FeNi2 (Cmcm), (001) surface, 3.5 Å film by EAM (force field) => surface energy 1.87 J/m²
Cs₂Ni₃S₄ (Fmmm) by HSE => calculated band gap 2.41 eV
CdMg₂Se₈Zn₅ (P1), two dopants in close proximity by HSE => calculated widest gap near the Fermi level 2.463 eV, calculated gap between filled and empty levels 2.463 eV, interaction energy of the pair (negative for attraction) -0.050 eV
(1 0 0)-oriented ThCr2Si2-type Co₂RbSe₂ surface, t_film = 7.6 Å by r²SCAN+rVV10 => surface energy 0.59 J/m²